Simulation summary

r2SCAN run on Cd₂Se₅Sn₂Zn (R3m, rhombohedral) finished: mean atomic volume = 23.7 Å^3/atom
r2SCAN run on Ge₅N₈Si (Pm, monoclinic) finished: mean atomic volume = 12.0 Å^3/atom
r2SCAN run on AuSb₂Si₄ (C2/m, monoclinic) finished: mean atomic volume = 21.7 Å^3/atom
r2SCAN run on Ga2SiSe (Fdd2) finished: mean atomic volume = 23.1 Å^3/atom
PBEsol run on BrCaO₆Rh (P312, trigonal), -1.2% biaxial strain in the (0001) plane finished: mean atomic volume = 12.3 Å^3/atom
AM05 run on Ag5Sn (R32) finished: mean atomic volume = 17.6 Å^3/atom
HSE06 run on Hf₂PtRe (P4/mmm, tetragonal) finished: mean atomic volume = 17.8 Å^3/atom
PBEsol run on GaVZn (P6₃/mmc, hexagonal), at 3 GPa finished: mean atomic volume = 13.5 Å^3/atom